Calculated properties

CsPdCl3 in Ibam, (110) surface, 8.3 Å film by TASK => E_vac − E_CBM 4.1 eV
trigonal GaTeSiAs in P3m1, 2D sheet, 4-layer slab by vdW-DF-C09 (remark: doubtful) => E_vac − E_CBM 5.0 eV
monoclinic rhodium tantalum oxide RhTaO4 in P2/c, (001) surface, 5.1-Å-thick slab by BEEF-vdW => E_vac − E_CBM 5.7 eV
monoclinic lanthanum oxide LaO2 in C2/m, (010) surface, 10.2-Å-thick slab by r2SCAN+rVV10+SOC => E_vac − E_CBM 0.8 eV
monoclinic potassium mercury chloride K2HgCl4 in C2/m, (001) surface, 6.9-Å-thick slab by r2SCAN => E_vac − E_CBM 2.7 eV
Ca2CdO3, (001) film, about 10 Å thick ({110} on the underlying cubic axes), with Mg for the outermost Ca by HSEsol => E_vac − E_CBM 3.1 eV
AgBr (silver bromide), film, in (110) orientation,, ~14 Å thick by LDA => E_vac − E_CBM 4.7 eV
monoclinic Ga2AlB2As5 in Cm, (010) surface, 3.7-Å-thick slab by HISS => E_vac − E_CBM 3.8 eV
trigonal CaAlSiH in P3m1, (11-20) surface, 8.2-Å-thick slab by LDA => E_vac − E_CBM 3.8 eV
cadmium hafnium fluoride CdHfF6, film, in (001) orientation,, ~8 Å thick, outermost F replaced by Br by PBEsol => E_vac − E_CBM 4.7 eV
tetragonal TiSiO4 (titanium orthosilicate) in P-42_1m, (100) surface, 4.4-Å-thick slab by TM => E_vac − E_CBM 4.6 eV
HgBiAs in P3m1, (11-20) surface, 6.1 Å film by HSE06 (remark: doubtful: this k-mesh is coarse for a metal) => E_vac − E_CBM 3.8 eV
monoclinic rubidium lithium cadmium oxide RbLiCd3O4 in Cm, (010) surface, 7.3-Å-thick slab by PBEsol => E_vac − E_CBM 3.7 eV
CsVO3 in Pbcm, (010) surface, 12.1 Å film by TASK => E_vac − E_CBM 2.4 eV
monoclinic SnSSe in C2/m, 2D sheet, 1-layer slab by PBEsol+D3(BJ) => E_vac − E_CBM 5.2 eV
rhombohedral hafnium platinum sulfide HfPt2S6 in R-3, 2D sheet, 1-layer slab by vdW-DF3-opt1 => E_vac − E_CBM 4.8 eV
hexagonal cadmium tin sulfide CdSnS2 in P6_3mc, (11-20) surface, 4.0-Å-thick slab by LDA => E_vac − E_CBM 3.6 eV
monoclinic Hf3Zr2S4Se6 in Cm, 2D sheet, 2-layer slab by r2SCAN+D3(BJ) (remark: doubtful) => E_vac − E_CBM 5.2 eV
LaAs2 in P21/c, (001) surface, 10.2 Å film by HISS+SOC => E_vac − E_CBM 3.1 eV
BaMoO4 in P21/m, (001) surface, 7.5 Å film by r2SCAN => E_vac − E_CBM 1.5 eV
cubic IrAsTe in P2_13, (001) surface, 12.3-Å-thick slab by HISS => E_vac − E_CBM 4.4 eV
trigonal magnesium cadmium zinc selenide MgCdZnSe3 in P3m1, (11-20) surface, 6.2-Å-thick slab by PBEsol => E_vac − E_CBM 3.8 eV
trigonal K2Pb2Ge2O7 in P-3, (10-10) surface, 15.0-Å-thick slab by r2SCAN+rVV10 => E_vac − E_CBM 2.2 eV
Sr2AlBiO6 in I4/m, (100) surface, 8.3 Å film by r2SCAN => E_vac − E_CBM 5.4 eV